{"compound": "monoclinic HfO2", "space_group": "P21/c", "system": "Ca on Hf's site next to a vacancy of O, on the O site with 3 Hf neighbours at a mean 2.08 Å, net spin 0 μB at charge +2 and 1 μB at charge +1, in a metastable form at charge +1", "method": "r2SCAN meta-GGA", "remark": "one charge is never the lowest (negative U); the carrier changes its orbital on the way; one vibration describes it poorly; the host also self-traps holes; from an extrapolated curve; such barriers missed their lab check, and real ones can be far lower", "Marcus capture barrier (hole capture at charge +1) [eV]": 0.77}
{"compound": "WN", "space_group": "Pm-3m, No. 221", "system": "point defect Cl_i, Cl takes a site of N and pushes that atom out, under 1 bar each of HCl and H2, if no compound forms", "method": "r²SCAN+rVV10 on rescaled r²SCAN geometries", "remark": "not checked against measurements; the lowest interstitial has a host atom off its site, which may take a high barrier to reach; in the undisturbed crystal it would dissolve less, bind to vacancies much more strongly and perhaps move faster", "log10 of the solubility in Cl atoms per host atom (100 °C)": -56.2, "log10 of the solubility in Cl atoms per host atom (400 °C)": -33.2, "log10 of the solubility in Cl atoms per host atom (800 °C)": -22.5}
{"compound": "near-interface O vacancy with added NH, for a-SiO2 on a-InGaZnO4", "system": "6.4 Å into the amorphous InGaZnO4 from interface 1", "method": "r2SCAN meta-GGA", "remark": "one site in one model; a metastable level in HSE06; the glass itself may hold the carrier; the passivant doesn't stay bonded at the defect; a nearby site is lower; a lower state of another sort isn't counted; includes a wider rearrangement of the stack; an unsure charge correction; the same calculation in HSE06 missed its lab check", "transition level above valence band of amorphous InGaZnO4 (+6/+5) [eV]": 0.86}
{"compound": "β-Si3N4", "system": "point defect Cd_Si, charge -1, spin 1/2, about Cs symmetry, nucleus: N with 2 Si at 1.73 Å and 1 Cd at 2.14 Å, with the most spin", "method": "HSE06 hybrid DFT", "principal ¹⁴N hyperfine value (smallest in size) [MHz]": -9.57, "principal ¹⁴N hyperfine value (middle in size) [MHz]": -10.4, "principal ¹⁴N hyperfine value (largest in size) [MHz]": 98.9, "core-polarization part of the isotropic ¹⁴N hyperfine coupling [MHz]": -36.1}
{"compound": "polar-oriented GaN with Si3N4 overlayers", "system": "Ga atom (bonded to 4 N at 1.84 to 1.96 Å; 1.8 Å from the defect's centre; 1.5 Å into the GaN from the interface at the N face (000-1) of GaN) at an N dangling bond (backed by three Ga) (charge -1; 0.9 Å into the GaN from the interface at the N face (000-1) of GaN) in a stack", "method": "HSE06 ΔSCF", "remark": "atoms' shifts narrowly missed their lab check; one small model of the interface", "core-level Ga 2p binding-energy shift (relative to the mean line inside the GaN without the defect) [eV]": -0.59}
{"compound": "wurtzite AlN", "space_group": "P63mc", "system": "Hf on Al's site next to Mg on Al's site, charge +1, spin 1/2, about Cs symmetry, nucleus: Al with 4 N at 1.87 to 1.91 Å, 1.91 Å from the atom with the most spin", "method": "HSE06 hybrid DFT", "remark": "the isotropic part lacks core polarization", "principal ²⁷Al hyperfine value (smallest in size) [MHz]": -24.9, "principal ²⁷Al hyperfine value (middle in size) [MHz]": -27.6, "principal ²⁷Al hyperfine value (largest in size) [MHz]": -28.6}
{"compound": "Si dangling bond backed by N_2O, with added H, in the interface region of Si2N2O on a Si(001) substrate", "system": "3.4 Å into the amorphous Si2N2O from interface 2", "method": "HSE06 hybrid DFT", "remark": "one site in one model; a lower structure may be missing; not checked against measurements", "passivation reaction energy (negative if exothermic) exchanging atoms with H2 molecules (Fermi level at mid-gap of Si) [eV]": -0.20}
{"compound": "non-crystalline In–Ga–Zn oxide with [In]:[Ga]:[Zn] = 3:2:1", "system": "O atom (bonded to 2 In and 1 Ga; 3.84 Å from the defect) at an O vacancy (charge +2; the missing O was bonded to 2 In and 1 Ga; nearest metals Ga at 2.3 Å, In at 2.5 Å, In at 2.6 Å, Zn at 2.9 Å and In at 3.1 Å)", "method": "HSE06 on r²SCAN geometries", "remark": "such values missed their lab check; a learned potential made the glass", "quadrupole coupling C_Q of ¹⁷O [MHz]": 5.06}
{"compound": "anatase TiO2", "space_group": "I41/amd", "system": "N on O's site next to N on O's site, charge -1, spin 1/2, about C1 symmetry, nucleus: O with 3 Ti at 1.93 to 1.99 Å, 2.76 Å from the atom with the most spin", "method": "r²SCAN on HSE06 geometries", "remark": "this charge is never the stable one", "quadrupole coupling eQVzz/h of ¹⁷O [MHz]": -0.83, "net spin on the atom (in its Voronoi cell) [electrons]": 0.034}
{"compound": "clean amorphous Al2O3", "system": "surface O atom (bonded to H and 2 Al; level with the adsorbate-free surface's top heavy atom) beside reacted EtSH (split into C2H5S (on Al) and H (on O)), coverage 0.90 per nm²", "method": "HSE06 ΔSCF on r²SCAN+rVV10 geometries", "remark": "its lab check passed, but had no case like this; one small patch, and a learned potential made the glass; other products may be lower", "core-level O 1s binding energy (from the vacuum level of the adsorbate-free surface, calibrated to one measured line) [eV]": 538.78, "core-level O 1s binding-energy shift (relative to the substrate's own line) [eV]": 1.96}
{"compound": "gaseous InMe(dmp)", "system": "name: (3-dimethylaminopropyl)(methyl)indium", "method": "binary-encounter-Bethe (BEB) theory on Hartree-Fock orbitals with an ωB97M-V threshold", "remark": "this method missed its lab check", "peak total electron-impact ionization cross section [Å²]": 22.7}
{"compound": "F-doped rutile GeO2 (P42/mnm) with 3.12% of the O sites substituted (2.2×10²¹ cm⁻³)", "system": "periodic array of neutral dopants, at the undoped r2SCAN lattice, no spin-orbit coupling", "method": "LAK on r²SCAN geometries", "remark": "the same calculation in HSE06 missed its lab check", "calculated change in the band gap (undoped host with as many electrons in jellium) [eV]": 0.006, "rise of the absorption edge (undoped host with as many electrons in jellium) [eV]": 1.858, "optical effective mass (undoped host with as many electrons in jellium) [m_e]": 0.551, "unscreened plasma energy (undoped host with as many electrons in jellium) [eV]": 2.37}
{"compound": "a-In-Zn-O (cation ratio In:Zn = 1:1)", "system": "O atom (bonded to 1 In and 2 Zn; to 2 In and 2 Zn without the defect; 2.34 Å from the defect) at interstitial H (charge +1; as a hydroxyl; nearest metals In at 2.6 Å, In at 2.6 Å, In at 2.8 Å, Zn at 2.9 Å and Zn at 3.1 Å)", "method": "r2SCAN meta-GGA", "remark": "not checked against measurements; a learned potential made the glass; without the cell's charged background, about 0.2 eV higher per unit of positive charge; with the core hole its sign may differ", "initial-state O 1s binding-energy shift (relative to its element's mean in the defect-free film) [eV]": -0.24, "initial-state O 1s binding-energy shift (relative to the same atom without the defect) [eV]": -0.30}
{"compound": "Al6Re", "space_group": "Cmcm", "system": "rearranged defect that began as C on Al's site, begun on the 8e Al site", "method": "PBEsol + defect scattering theory", "remark": "not checked against measurements; only the initial slope, as a whole at.% may add far less; a host atom left its site as it relaxed; another form has nearly the same energy", "residual resistivity in the dilute limit (averaged over directions) [μΩ cm per at.%]": 99.0}
{"compound": "h-BN", "system": "O_N-O_N, at the measured lattice, charge -1, spin 1/2, about C1 symmetry, nucleus: B with 3 N at 1.44 to 1.45 Å, 2.3 Å from the atom with the most spin", "method": "HSE06 hybrid DFT", "remark": "in a test radical the isotropic part was over 25% off the all-electron value", "isotropic ¹¹B hyperfine coupling a [MHz]": 7.23, "axial ¹¹B hyperfine coupling b (A∥ = a + 2b) [MHz]": 1.57}
{"compound": "gaseous HfF4(NMe3)", "system": "name: tetrafluoro(trimethylamine)hafnium", "method": "binary-encounter-Bethe (BEB) theory on G0W0 levels//ωB97X-D3(BJ)", "remark": "not checked against measurements", "electron-impact ionization rate coefficient (Maxwellian electrons, kT = 2 eV) [m³/s]": 1.1e-16, "electron-impact ionization rate coefficient (Maxwellian electrons, kT = 3 eV) [m³/s]": 1.5e-15, "electron-impact ionization rate coefficient (Maxwellian electrons, kT = 5 eV) [m³/s]": 1.4e-14, "electron-impact ionization rate coefficient (Maxwellian electrons, kT = 10 eV) [m³/s]": 9.5e-14}
{"compound": "non-crystalline Ga2O3", "system": "Ga atom (bonded to 6 O; 2.54 Å from the defect) at interstitial H (charge +1; as a hydroxyl; nearest metals Ga at 2.5 Å, Ga at 2.5 Å, Ga at 2.6 Å, Ga at 2.8 Å and Ga at 2.8 Å)", "method": "HSE06 on r²SCAN geometries", "remark": "such values missed their lab check; a learned potential made the glass", "quadrupole coupling C_Q of ⁷¹Ga [MHz]": -10.4}
{"compound": "H interstitial near the SiO2–Si(110) interface", "system": "0.3 Å into the Si from interface 1, bonded to 1 Si at charge +1, bonded to 1 Si at charge -1", "method": "TASK", "remark": "one site in one model; shallow levels aren't counted", "stable charge with the Fermi level at the VBM of Si [e]": 1, "stable charge with the Fermi level at the CBM of Si [e]": -1}
{"compound": "*MoOCl4 + *H → *MoOCl3 + *HCl on tetragonal MoSi2(112), Si-terminated, with 7.3 H/nm² preadsorbed", "system": "1.24 nm² cell", "method": "rev-vdW-DF2", "remark": "this method missed its lab check on clean surfaces' barriers; the layer rearranges into a higher form than its reference, and a lower one may exist; the surface itself rearranges; the barrier may be too low, as DFT didn't follow the whole path; DFT didn't follow the whole path; further bonds break past the saddle", "activation barrier from the separately adsorbed reactants [eV]": 2.00}
{"compound": "Si", "system": "Au_Si-Li_i, net spin 3 μB at charge +1 and 2 μB at charge 0", "method": "HISS", "remark": "the spin is unsure; from an extrapolated curve; such barriers missed their lab check, and real ones can be far lower", "classical capture barrier from the configuration-coordinate curves (electron capture at charge +1) [eV]": 1.80, "classical capture barrier from the configuration-coordinate curves (hole capture at charge 0) [eV]": 0.21}
{"compound": "o-Hf0.5Zr0.5O2 (Pca2_1) anion-doped with S on 6.25% of the anion sublattice", "system": "stress-free, one quasi-random Hf16Zr16O60S4 cell, uniform polarization reversal with oxygen crossing the cation planes, through Pbcm", "method": "DFT (PBEsol)", "remark": "the same calculation in r2SCAN+rVV10 missed its lab check; real films switch at far lower fields", "intrinsic coercive field from the path's steepest slope (forward) [MV/cm]": 9.1, "intrinsic coercive field from the path's steepest slope (backward) [MV/cm]": 9.2}
{"compound": "bare W(110) surface", "system": "one impact of a neutral 25 eV Xe atom, incident along the normal, on a line that passes 0.87 Å from W at the top and 0.84 Å from W 2.1 Å below the top, slab at 0 K, depths below the host's highest atom, negative above it", "method": "r²SCAN molecular dynamics", "remark": "one trajectory, not a mean", "distance from the projectile to its nearest atom (at 1.3 fs) [Å]": 4.65, "distance from the projectile to its nearest atom (at 11.6 fs) [Å]": 4.04, "distance from the projectile to its nearest atom (at 22.3 fs) [Å]": 3.41, "distance from the projectile to its nearest atom (at 33 fs) [Å]": 2.79, "distance from the projectile to its nearest atom (at 44.1 fs) [Å]": 2.19, "distance from the projectile to its nearest atom (at 54.8 fs) [Å]": 1.88}
{"compound": "a-SiO2 (4.1 OH/nm²)", "system": "reaction O-H* + O-B(OiPr)2* → (O)2B(OiPr)* + iPrOH (later ligand exchange; following O-H* + B(OiPr)3 → O-B(OiPr)2* + iPrOH; the grafted B is bonded to one O of the surface), 1.45 nm² cell", "method": "HSE06-D3(BJ)//r²SCAN+rVV10", "remark": "one patch of a glass that a learned potential made", "calculated gap of the thin slab with its surface states (before the step) [eV]": 7.06, "highest occupied level of the slab (before the step, relative to vacuum) [eV]": -8.33, "lowest unoccupied level of the slab (before the step, relative to vacuum) [eV]": -1.28, "calculated gap of the thin slab with its surface states (at the transition state) [eV]": 6.20, "calculated gap of the thin slab with its surface states (after the step, with any gaseous product gone) [eV]": 7.24, "highest occupied level of the slab (after the step, with any gaseous product gone, relative to vacuum) [eV]": -8.60}
{"compound": "YSi", "space_group": "Cmcm", "system": "randomly placed Si vacancies, 6.2 per 100 lattice sites, or 12% of the Si sites, begun with parallel moments", "method": "r²SCAN on PBEsol geometries", "remark": "this functional tends to overestimate metals' moments; relaxed without spin", "density of states at the Fermi level [states/(eV atom)]": 0.53}
{"compound": "reaction Ir(C2H4)2(acac)(g) + 21/4 O2(g) → Ir(s) + 2 C2H4(g) + 4 CO2(g) + CO(g) + 7/2 H2O(g)", "system": "acac: acetylacetonate", "method": "r²SCAN+rVV10//rev-vdW-DF2", "remark": "this method missed its lab check, putting depositions too far uphill", "electronic reaction energy [eV]": -20.11, "reaction free energy with each gas at 1 bar (200 °C) [eV]": -23.16, "reaction free energy with each gas at 1 bar (300 °C) [eV]": -23.78, "reaction free energy with each gas at 1 bar (400 °C) [eV]": -24.39}
{"compound": "C2H4 on fluorinated rutile SnO2(110) (4.7 terminal F and 4.7 bridging F per nm²)", "system": "coverage 0.78 per nm², intact", "method": "ωB97M-V//r²SCAN+rVV10", "remark": "not checked against measurements; depends on the slab's thickness", "adsorption energy (negative if bound) [eV]": -0.35}
{"compound": "an extra Ir atom in amorphous ZrSiO4", "system": "charge +1, mean over cells", "method": "HSE06 on r²SCAN geometries", "remark": "not checked against measurements; a learned potential made the glass", "barrier to migrate 10 Å from its lowest site [eV]": 2.45}
{"compound": "C", "space_group": "Fd-3m", "system": "Al on C's site next to B on C's site, charge +1, spin 1/2, about Cs symmetry, nucleus: C with 4 C at 1.50 to 1.56 Å, 1.5 Å from the atom with the most spin, mean of 2 alike", "method": "DD-PBE0 on HSE06 geometries", "remark": "probably depends on the cell's size", "isotropic ¹³C hyperfine coupling a [MHz]": -6.11, "axial ¹³C hyperfine coupling b (A∥ = a + 2b) [MHz]": 3.34, "net spin on the atom (in its Voronoi cell) [electrons]": 0.017}
{"compound": "reaction S(O)2(OH)(OOH) + GeH(OH)(SiH3)2 → H2SO4 + GeH(OH)(SiH3)(OSiH3) in aqueous solution", "system": "undissociated molecules at 1 mol/L in pure water, no explicit solvent", "method": "ωB97M-V/C-PCM//B3LYP-D4", "remark": "checked against only a few measurements", "Gibbs energy of reaction at 25 °C [kJ/mol]": -467.7}
{"compound": "aqueous species Cr(C6H4O2)2(H2O)2⁻", "system": "octahedral, quartet, ligand bound by 4 phenolic O; ligand, in any protonation state: catecholate", "method": "ωB97M-V/SMD//B3LYP-D4 with no outer waters", "lowest Wiberg bond order from Cr to the ligand's phenolic O": 0.44, "highest Wiberg bond order from Cr to the ligand's phenolic O": 0.50, "lowest Wiberg bond order from Cr to water": 0.23, "highest Wiberg bond order from Cr to water": 0.24}
{"compound": "rupture of the Si-O bond between SiF3 and OAl(OH)3 in the monoanionic Al silicate cluster by the OH⁻ anion in water", "system": "3 further explicit waters, etchant at 1 mol/L, associative path", "method": "ωB97M-V/SMD//B3LYP-D4", "remark": "this method missed its lab check; continuum solvation is poor at so high a charge; includes the metal's uptake of water; the metal may hold too few waters; forms with a further bridge, which can be much lower, were left out", "Gibbs energy of the reactant complex relative to the separated reactants (25 °C) [kJ/mol]": 16.0, "Gibbs energy of the first intermediate relative to the separated reactants (adduct, 25 °C) [kJ/mol]": 41.4, "Gibbs energy of the second intermediate relative to the separated reactants (adduct, 25 °C) [kJ/mol]": -42.0, "Gibbs energy of the third transition state relative to the separated reactants (2 H transfers, 25 °C) [kJ/mol]": 23.6, "Gibbs energy of the third intermediate relative to the separated reactants (adduct, 25 °C) [kJ/mol]": 2.2, "Gibbs energy of the fourth transition state relative to the separated reactants (Si-O forms, 25 °C) [kJ/mol]": 24.5}
{"compound": "borophosphosilicate glass with three B and two P to 14 Si (modelled as Si28B6P4O75)", "system": "reaction P-O + CH3OH → P-OCH3 + H-O of one molecule with one P-O bond, at one 1.59 Å bond picked as typical, with the attacked P bonded to 4 O, and the leaving O to 1 P and 1 Si at an angle of 129° to the bond", "method": "r²SCAN+rVV10", "remark": "not checked against measurements; the glass is a bond-switching model", "energy of the molecule beside the bond before it reacts (relative to the free gas and the empty glass) [eV]": 0.02}